r²SCAN predicts that Al solute atom at the [1$\bar{1}$0]-axis Σ11 symmetric tilt CSL boundary on the (332) plane of fcc Cu (1 solute atom per 1.20 nm²) (remark: not checked against measurements) has a free surface segregation energy E$_{seg}$ (bulk Cu substitutional reference, most stable site on either fracture surface, exothermic negative) of -0.17 eV. RPBE-D3//r2SCAN+rVV10 predicts that AlMe3 adsorbed on hydroxylated wurtzite ZnO(10-10), with 3.0 terminal OH, 3.0 bridging OH and 3.0 H2O per nm² (intact molecule, surface coverage 0.75 nm^-2) (remark: not checked against measurements; a bond of the surface opens) has an adsorption energy referenced to half a gas-phase Al2Me6 dimer of -1.06 eV. r2SCAN+rVV10 gives one NH3 molecule in glassy SiO$_2$ of low density (static, min.-energy site, 1 cell, d(center–nearest atom) = 2.32 Å in pristine glass, min. contact d(H···O) = 1.94 Å) (remark: the glass is a bond-switching model) a 7th largest harmonic wavenumber of the guest species with the host immobilized of 790 cm-1, a 8th largest harmonic wavenumber of the guest species with the host immobilized of 760 cm-1, a 9th largest harmonic wavenumber of the guest species with the host immobilized of 370 cm-1, a 10th largest harmonic wavenumber of the guest species with the host immobilized of 290 cm-1, a 11th largest harmonic wavenumber of the guest species with the host immobilized of 250 cm-1 and a 12th largest harmonic wavenumber of the guest species with the host immobilized of 210 cm-1. HSE06 on r2SCAN geometries predicts that an O atom (bonded to 3 In; to 4 In without the defect; 3.01 Å from the defect) at an O vacancy holding one H (charge -1; as H on metal; the missing O was bonded to 2 In and 1 Ga; nearest metals Ga at 1.8 Å, In at 2.2 Å, In at 2.5 Å, Ga at 3.2 Å and In at 3.5 Å) in amorphous InGaZnO4 of low density (5.24 g/cm³) (remark: such values missed their lab check; a learned potential made the glass; metals trap two of the electrons, and in HSE06 such forms are almost never as stable as charge +1; includes a lasting rearrangement of the glass) has a nuclear quadrupole coupling constant C_Q of ¹⁷O of 5.70 MHz. HSE06//r2SCAN+rVV10 predicts that the reaction HCl(g) → HCl(surface, split or whole) on initially clean β-Si$_3$N$_4$(10$\bar{1}$0) surface after adsorption of 1.5 HCl molecules per nm² (lateral cell area of 1.32 nm²) (remark: not checked against measurements; a rebuilt layer, which a real surface needn't reach) has a mean reaction energy between zero coverage and this coverage of -4.22 eV and a mean energy of reaction for raising the coverage from 0.8 per nm² to this value of -4.33 eV. rev-vdW-DF2 predicts that SiBrCl2 adsorbed on Si-terminated C49-TiSi2(021) (axes a < c < b) (remark: some starts fell apart, so it may be short-lived) has a net charge of the adsorbed species by Bader analysis of -0.31 e, a work function change upon adsorption at one adsorbate per 1.36 nm² of 0.09 eV and an ω$_{max}$ of the adsorbate (harmonic) of 522 cm-1. PBEsol gives Li$_2$PdIn (No. 216) (remark: not checked against measurements) a squared Drude plasma energy of 52.1 eV². HSE06 gives polar orthorhombic (space group No. 29) Hf$_{0.5}$Zr$_{0.5}$O$_2$ co-substituted with La (6.25% of cation sites) and Ga (6.25% of cation sites) plus compensating O-site vacancies (3.12% of O sites) (unstressed, disorder represented by a single Hf$_{14}$Zr$_{14}$La$_2$Ga$_2$O$_{62}$ quasirandom cell) (remark: not checked against measurements) a lattice constant a of 5.270 Å, a b-axis length of 5.052 Å and a unit-cell edge c of 5.120 Å.